With r2SCAN meta-GGA, we obtain for ZnTe (F-43m) with As on 6.25% of the Te sites (1.1×10²¹ cm⁻³) (periodic array of neutral dopants, at the undoped r2SCAN+rVV10 lattice, no spin-orbit coupling) (remark: the same calculation in HSE06 missed its lab check) a computed change in Eg on adding as many holes to the undoped host in jellium of 0.020 eV, an optical gap widening in a charged cell of the undoped host with as many holes and a uniform negative background of 0.472 eV, an optical effective mass of the undoped host with the same number of holes in a jellium background of 0.547 mₑ and an unscreened Drude plasma frequency of the pure host with equivalent jellium-compensated hole doping of 1.67 eV.
Calculations on GaSb (F-43m) with Sn on 6.25% of the Ga sites (1.1×10²¹ cm⁻³) (periodic array of neutral dopants, at the undoped r2SCAN+rVV10 lattice, no spin-orbit coupling) with HSE06 on r²SCAN geometries (remark: this method missed its lab check) yield a computed band-gap change ΔEg for jellium electron doping of the pure host to the same carrier concentration of -0.010 eV.